Computed values

We ran HSE12 on monoclinic Co<sub>2</sub>Ni<sub>5</sub>PdPt (Cm) (remark: doubtful: the cell isn't fully relaxed) and found that its volume is 13.0 Å³ per atom.
We ran PBE0 on InO<sub>4</sub>V-V and found that its calculated widest gap near the Fermi level is 3.877 eV and its calculated gap between filled and empty levels is 3.877 eV.
We ran vdW-DF3-opt1 on LaNiCu2 (R3m) and found that its density of states within about 0.2 eV of the Fermi level is 0.558 states/eV per atom and its mean Fermi velocity is 3.546 10⁵ m/s.
We ran DFT-PBEsol on the (010) surface of InGa3N3As (Cm) (5.2 Å film) and found that its ionization potential is 5.32 eV.
We ran optB86b-vdW on the (110) surface of AgAt (F-43m) (11.7 Å film) (remark: doubtful: the cells may differ in a second way, such as a distortion that only some of them made, so their differences needn't come from the stated change) and found that its ionization potential is 5.66 eV.
When a (10-10) slab of Ba<sub>5</sub>Ca (~13 Å thick ({11-20} of the parent hexagonal lattice), outermost Ba replaced by La) is calculated with SOGGA, the work function is 2.81 eV.
We ran DFT-HSE06 on SrPbAl2O6 (Fm-3m) and found that its density of states within about 0.4 eV of the Fermi level is 0.373 states/eV per atom, its shear modulus (Hill average) is 59.52 GPa, its Young's modulus (Hill average) is 160.2 GPa, its highest zone-centre vibration of the computed cell is 788.8 cm⁻¹, its Poisson's ratio (Hill average) is 0.346 and its longitudinal speed of sound in a polycrystal is 6.019 km/s.
We ran DFT-PBEsol on the (100) monoclinic Br<sub>5</sub>Fr<sub>2</sub>Na<sub>3</sub> surface (C2/m) (film thickness 13.2 Å) and found that its electron affinity is 1.87 eV.
We ran DFT-PBEsol on a Cd<sub>Cu</sub> center in trigonal Al<sub>3</sub>Cu<sub>2</sub> (P-3m1) (1 of 12 replaced) and found that its density of states within about 0.4 eV of the Fermi level is 0.295 states/eV per atom.
We ran DFT-HSE06 on BeZnSn2As4 (I-42m) and found that its calculated smallest direct gap is 0.953 eV.
We ran DFT-PBEsol on a neutral Ge<sub>Si</sub> center (site 2 of 2) in triclinic GePd<sub>4</sub>Pt<sub>2</sub>Si<sub>2</sub> (P1) (27-atom simulation cell, with respect to the elemental phases) and found that its formation energy is 0.85 eV.
We ran DFT-r2SCAN on the (101) scheelite-type GeO<sub>4</sub>Zr surface (film thickness 13.3 Å) and found that its ionization potential is 6.35 eV.
We ran HSE12 on hexagonal B<sub>3</sub>Ir<sub>2</sub> (P6<sub>3</sub>/mmc) and found that its calculated band gap is 0.00 eV.
When rhombohedral CdS<sub>2</sub>Te<sub>3</sub>Zn<sub>4</sub> (R3m) is calculated with PET-OMAD-S (machine-learned potential), the volume is 25.5 Å³ per atom.
When rhombohedral Cu<sub>3</sub>Pt<sub>5</sub> (R-3m) is calculated with DFT-PBEsol, the volume is 13.9 Å³ per atom.
We ran DFT-r2SCAN on shandite-type In<sub>2</sub>Ni<sub>3</sub>Se<sub>2</sub> and found that its density of states within about 0.4 eV of the Fermi level is 0.475 states/eV per atom.
When the (110) tetragonal Ba<sub>3</sub>O<sub>2</sub> surface (I4<sub>1</sub>md) (film thickness 5.5 Å) is calculated with DFT-HSE06 (remark: doubtful: it includes the strain energy of another functional's geometry), the surface energy is 0.26 J/m².
We ran DFT-r2SCAN on triclinic C<sub>4</sub>HgMnN<sub>4</sub>Se<sub>4</sub> (P1) and found that its largest spin moment on one atom is 4.118 μB.
We ran MEAM (force field) on monoclinic Pd<sub>5</sub>Ti<sub>2</sub> (C2/c) and found that its shear modulus (Hill average) is 56.06 GPa, its Young's modulus (Hill average) is 152.0 GPa, its Poisson's ratio (Hill average) is 0.356, its longitudinal speed of sound in a polycrystal is 5.025 km/s, its transverse speed of sound in a polycrystal is 2.378 km/s and its elastic Debye temperature is 322.8 K.
When the (100) tetragonal AlMnSi surface (P4/nmm) (film thickness 9.5 Å) is calculated with MS-B86bl, the work function is 4.53 eV.
When an As<sub>Nb</sub> center in trigonal CNb<sub>2</sub> (P-3m1) (1 of 18 replaced) is calculated with DFT-PBEsol, the density of states within about 0.4 eV of the Fermi level is 0.427 states/eV per atom.
When the (111) surface of RhIn2 (Fm-3m) (7.2 Å film) is calculated with DFT-PBEsol, the density of states within about 0.2 eV of the Fermi level is 0.640 states/eV per atom.
We ran PBEsol+DMFT on a neutral V<sub>Pd</sub> center in monoclinic GeNi<sub>3</sub>PdSi<sub>3</sub> (Pm) (supercell size: 32 atoms) and found that its largest lasting moment of a d shell in the paramagnet is 0.033 μB and its largest instantaneous moment of a d shell is 0.983 μB.
We ran DFT-HSE06 on Pb5SSe4 (I4/m) and found that its calculated widest gap near the Fermi level is 0.695 eV and its calculated gap between filled and empty levels is 0.695 eV.
When a neutral F vacancy in HgMnF6 (R-3) (32-atom cell) is calculated with DFT-PBEsol, the net spin moment of the cell is 13 μB and the largest spin moment on one atom is 3.180 μB.
We ran MACE-MPA-0 (machine-learned potential) on tetragonal AuCuO<sub>4</sub>Rb<sub>10</sub>Te<sub>2</sub> (I4/mmm) and found that its transverse speed of sound in a polycrystal is 1.600 km/s and its elastic Debye temperature is 164.1 K.
We ran DFT-HSE06 on a neutral V<sub>Ge</sub> center in triclinic GeSi<sub>3</sub>Sn<sub>4</sub> (P1) (supercell size: 32 atoms) and found that its density of states within about 0.4 eV of the Fermi level is 0.160 states/eV per atom.
We ran DFT-PBEsol on tetragonal CrFe<sub>4</sub>Ir<sub>4</sub> (I4/mmm) (remark: doubtful) and found that its longitudinal speed of sound in a polycrystal is 5.027 km/s, its transverse speed of sound in a polycrystal is 3.092 km/s and its elastic Debye temperature is 439.0 K.
We ran DFT-HSE06 on a Ca<sub>Mg</sub> center in tetragonal AuGaMg<sub>2</sub>Sr (I4mm) (1 of 10 replaced) and found that its density of states within about 0.4 eV of the Fermi level is 0.514 states/eV per atom.
When the (001) orthorhombic CV<sub>2</sub> surface (Pbcn) (film thickness 10.0 Å) is calculated with DFT-HSE06 (remark: doubtful: it includes the strain energy of another functional's geometry), the surface energy is 3.34 J/m².
We ran DFT-PBEsol on a Ga<sub>Mg</sub> center (site 1 of 2) in high-pressure clinoenstatite (MgO<sub>3</sub>Si) (1 of 12 replaced) and found that its substitution energy is 4.83 eV.
When vanadium at the Zn position in B1 OZn (doped with 6.25% vanadium) is calculated with DFT-r2SCAN, the net spin moment of the cell is 2.926 μB and the largest spin moment on one atom is 2.363 μB.